Computed values

At the r²SCAN level, InP3N6 (I-42d) shows a formation energy ΔE_cp relative to the most competing phases of 7 meV per atom.
According to r²SCAN, Ta2Ce2C3 (#12) has a formation energy ΔE_cp relative to the most competing phases of -33 meV per atom and a total density of states (TDOS) at E_F of 0.69 per eV per atom.
At the r2SCAN+rVV10 level, Al2InBeAsSe4 (#1) shows a formation energy ΔE_cp relative to the most competing phases of 31 meV per atom.
According to r²SCAN, Pd3LaSi (#99) has a formation energy ΔE_cp relative to the most competing phases of -12 meV per atom and a total density of states (TDOS) at E_F of 0.55 per eV per atom.
At the r²SCAN level, Fe2ZrSi2 (#139) shows a formation energy ΔE_cp relative to the most competing phases of -11 meV per atom.
At the r²SCAN level, Al5Pt2Ir7Zr3Ba2 (#38) shows a formation energy ΔE_cp relative to the most competing phases of 52 meV per atom and a total density of states (TDOS) at E_F of 0.34 per eV per atom.
At the HSE level, MnGaO3 (P-1) shows a formation energy ΔE_cp relative to the most competing phases of 0 meV per atom.
According to HSE, Cu3Gd11CeSrO24 (#1) has a formation energy ΔE_cp relative to the most competing phases of 67 meV per atom.
According to r²SCAN, Nd7ThRu8O24 (Pm) has a formation energy ΔE_cp relative to the most competing phases of 74 meV per atom and a total density of states (TDOS) at E_F of 0.09 per eV per atom.
According to r2SCAN+U, Fe3V2O12As (#63) has a formation energy ΔE_cp relative to the most competing phases of 7 meV per atom.
According to r²SCAN, β-Mo2ZrO8 has a formation energy ΔE_cp relative to the most competing phases of -9 meV per atom and a cohesive energy of 6.14 eV atom⁻¹.
At the r²SCAN level, Nb2CaO6 (#14) shows a formation energy ΔE_cp relative to the most competing phases of -31 meV per atom.